DFT results

Formula; Space group; Case; experiment; Functional; Calculated minimum vertical band gap [eV]
Cs5RbF6; P-3m1, #164; -; -; DFT (PBEsol); 5.735
monoclinic elemental selenium; P21/c, #14; -; band gap = 1.74 eV (β); PBE0@PBE; 2.663
Janus SnSSe; P3m1, #156; (0001) in-plane biaxial strain of +2.4%, no out-of-plane cell relaxation; -; GW (G0W0 from PBE); 1.438
LiH2OCl; Cmcm, #63; biaxially strained by -0.75% in the (100) plane; -; DFT (PBE); 5.415